First-principles data

* GaGeO3 (P21/c): r²SCAN volume 11.8 Å3/atom
* cubic Cu3Au(100)/pyrochlore Bi2Ru2O7(100) interface: r²SCAN+rVV10 work of interfacial separation 1.71 J/m², shortest nearest-neighbour distance across the interface 1.93 angstrom
* Cu3Au-type VIr3(100)/loellingite FeAs2(101) interface: r²SCAN+rVV10 (remark: this method failed a lab check: work of separation) work of interfacial separation 4.29 J/m²
* hexagonal YSi2(10-10) on tetragonal Ba2SnO4(001): r²SCAN+rVV10 with HSE06 band edges (remark: this method failed a lab check: a barrier's change between two metals on one substrate) n-SBH 0.331 eV, p-SBH 4.09 eV
* tetragonal Cs2HgO2(001)/orthorhombic AlGaN2(010) [wurtzite (10-10)] interface: r²SCAN+rVV10 work of interfacial separation 0.284 J/m², shortest nearest-neighbour distance across the interface 3.43 angstrom, interface dipole Δ -0.706 eV
* tetragonal Nb4N5(100)/monoclinic BiSe2(10-1) interface: r²SCAN+rVV10 shortest nearest-neighbour distance across the interface 2.53 angstrom, interface dipole Δ -1.89 eV
* interface between In(101) and ZrO2-terminated BaZrO3(001) (cubic perovskite structure): r²SCAN+rVV10 (remark: this method failed a lab check: a work of adhesion's change between two substrates) work of separation (WoS) 0.640 J/m², work of adhesion (capped at twice the metal surface energy) 0.645 J/m², contact angle 75.6 °
* cubic BaO(100)/cubic InSb(110) interface: r²SCAN+rVV10 work of interfacial separation 0.510 J/m², shortest nearest-neighbour distance across the interface 2.13 angstrom, interface dipole Δ -2.38 eV
* I4/mmm Ca2ZnN2(001) on P63mc CdSe(10-10): r²SCAN+rVV10 with HSE06 band edges valence band offset of Ca2ZnN2 with respect to CdSe 0.916 eV, conduction band offset of Ca2ZnN2 with respect to CdSe 1.06 eV
* rhombohedral RbLuS2(0001)/monoclinic Cu2SiSe3(010) interface: r²SCAN+rVV10 work of interfacial separation 0.483 J/m², shortest nearest-neighbour distance across the interface 3.29 angstrom, interface dipole Δ -3.50 eV
* Im-3m Nb(110) on Pmmn Cu3Sn(100): r²SCAN+rVV10 work of interfacial separation 3.40 J/m², shortest nearest-neighbour distance across the interface 2.59 angstrom, interfacial contact potential -0.0584 eV
* interface between Pt(001) and TiO2(110) (brookite structure): r²SCAN+rVV10 with HSE06 band edges n-SBH 0.889 eV; vs observed: Pt on TiO2: Schottky barrier for electrons = 1.5 eV (single crystal, (110) face, in UHV, ideality factor 1, I-V)
* tetragonal BiOBr(001) on top of B3 BeTe(110), coincidence cell 2: r²SCAN+rVV10 with HSE06 band edges valence band offset of BiOBr with respect to BeTe -2.35 eV, conduction band offset of BiOBr with respect to BeTe -1.94 eV
* GdFeO3-type SrRuO3(010)/monoclinic Ba2ZnO3(001) interface: r²SCAN+rVV10 shortest nearest-neighbour distance across the interface 1.90 angstrom, interface dipole Δ 2.66 eV
* C49 ZrSi2(010) on InSe(0001) (P63/mmc): r²SCAN+rVV10 with HSE06 band edges (remark: this method failed a lab check: a barrier's change between two metals on one substrate) n-SBH 0.382 eV, p-SBH 0.740 eV
* tetragonal Cu2CdSnS4(103) on top of monoclinic Ca3V2O8(201): r²SCAN+rVV10 with HSE06 band edges valence band offset of Cu2CdSnS4 with respect to Ca3V2O8 3.03 eV, conduction band offset of Cu2CdSnS4 with respect to Ca3V2O8 -0.905 eV
* tetragonal Ta5Ge3(110)/trigonal GaAsO4(01-12) interface: r²SCAN+rVV10 shortest nearest-neighbour distance across the interface 1.99 angstrom
* tetragonal Ta2B(101)/tetragonal CuGaSe2(110) interface: r²SCAN+rVV10 shortest nearest-neighbour distance across the interface 2.01 angstrom, interface dipole Δ -0.928 eV
* chalcopyrite CaGeN2(100) on top of trigonal BaMg2P2(10-11): r²SCAN+rVV10 with HSE06 band edges valence band offset of CaGeN2 with respect to BaMg2P2 -1.38 eV, conduction band offset of CaGeN2 with respect to BaMg2P2 0.873 eV
* GeS/BiOI vdW heterojunction: HSE06 with r²SCAN's spin-orbit shift calculated Eg(BiOI) 2.01 eV, calculated Eg(GeS) 2.38 eV
* tetragonal PaAs2(001)/cubic BaMoO3(100) interface: r²SCAN+rVV10 work of interfacial separation 1.67 J/m², shortest nearest-neighbour distance across the interface 2.52 angstrom, interfacial contact potential 1.37 eV
* hexagonal Co(0001)/monoclinic As2Se3(010) interface: r²SCAN+rVV10 (remark: this method failed a lab check: work of separation) work of interfacial separation 1.59 J/m²
* rhombohedral PdCoO2(01-15)/cubic Mg2Sn(111) interface: r²SCAN+rVV10 shortest nearest-neighbour distance across the interface 1.99 angstrom, interface dipole Δ 0.921 eV
* cubic YSe(100) on SiO2(110) (I-42d): r²SCAN+rVV10 with HSE06 band edges (remark: this method failed a lab check: a barrier's change between two metals on one substrate) n-SBH 2.32 eV, p-SBH 5.50 eV